1. Co2Al13Cd (space group Amm2), +1% biaxial strain in the (001) plane, other dimensions held: PBE average nearest-neighbor distance ⟨d_NN⟩ 2.551 Å, smallest first-neighbour distance of cobalt 2.420 Å, maximum first-shell bond length around cobalt 2.804 Å
2. Ti2PbBaO6 (space group P4/mmm), on the lattice of BaPbHf2O6: LDA average nearest-neighbor distance ⟨d_NN⟩ 2.208 Å, ⟨d_NN⟩ (Ti site, 6-fold coordination) 2.051 Å